{"compound": "the reaction Ru(acac)2(CO)2* → Ru(acac)2(CO)* + CO* on Ru(10-15) precovered with 5.9 CO per nm²", "system": "1.69 nm² cell, acac: acetylacetonate", "method": "rev-vdW-DF2", "remark": "this method missed its lab check on clean surfaces' barriers; any barrier to entering the layer is left out", "energy of the transition state relative to the gas-phase reactant [eV]": -2.82}
{"compound": "N2H4* → NH2NH* + H* on EtCp-precovered Ir(111) (1.2 EtCp/nm²)", "system": "1.61 nm² cell", "method": "rev-vdW-DF2", "remark": "this method missed its lab check on clean surfaces' barriers; any barrier to entering the layer is left out", "energy of the transition state relative to the gas-phase reactant [eV]": -0.68}
{"compound": "reaction chd* → cyclo[CH2CHCHCHCHCH]* + H* on Mo(110) precovered with 1.7 PhEt per nm²", "system": "1.75 nm² cell, PhEt: ethylbenzene, chd: 1,3-cyclohexadiene", "method": "r2SCAN+rVV10//rev-vdW-DF2", "remark": "the same calculation in rev-vdW-DF2 missed its lab check on clean surfaces' barriers; the layer rearranges into a higher form than its reference, and a lower one may exist; the search may have missed a lower arrangement of the layer; any barrier to entering the layer is left out", "energy of the transition state relative to the gas-phase reactant [eV]": -2.19}
{"compound": "reaction TiCpCl3* → TiCl3* + (Cp)* on Si-terminated C54-TiSi2(111) precovered with 7.3 CH3 per nm²", "system": "1.36 nm² cell", "method": "r2SCAN+rVV10//rev-vdW-DF2", "remark": "the same calculation in rev-vdW-DF2 missed its lab check on clean surfaces' barriers; the surface itself rearranges; counts from the reactant's rearranged layer; the top may be too high, as its layer is in a higher form than the reactant's; may include a further rebuilding of the surface; only an estimate, as no saddle converged", "energy of the transition state relative to the gas-phase reactant [eV]": 2.60, "energy of the transition state less that on the clean surface, both relative to the gas [eV]": 2.14}
{"compound": "hfac (hexafluoroacetylacetonate) H-loss step Rh(hfac)(CO)2* → Rh(CF3C(O)CC(CF3)O)(CO)2* + H* on Rh(211) precovered with 5.6 CH3 per nm²", "system": "1.78 nm² cell, hfac: hexafluoroacetylacetonate", "method": "RPBE//rev-vdW-DF2", "energy of the transition state relative to the gas-phase reactant [eV]": 3.75, "energy of the transition state less that on the clean surface, both relative to the gas [eV]": 3.55}